compound & theory & nearest-neighbour I_ads–Hf_surf distance [angstrom] & intramolecular F–Si bond length of the adsorbed species [angstrom] & intramolecular Si–I bond length of the adsorbed species [angstrom] \\
\hline
SiF$_{3}$I on Si-terminated HfSi(210) (b < c < a setting) & rev-vdW-DF2 & 3.04 & 1.58 & 2.46 \\